Simulation summary

Formula & experiment & Method & Remark & Young's modulus (Hill average) [GPa] & Elastic constant C11 [GPa] & Elastic constant C12 [GPa] \\
\hline
fcc Au & Young's modulus 79 GPa (fcc), C11 192.44 GPa (single crystal, 296.5 K), C12 164 GPa (single crystal, 298 K, adiabatic) & PBEsol & doubtful & 69.60 & 193.7 & 166.0 \\